Simulation summary

ordered Sc0.75In0.25N (space group C2/m, monoclinic), C2/m order with 38% unlike pairs
functional: PBEsol
total energy with respect to the C2/m configuration with 46% unlike-atom pairs: -0.371 meV per atom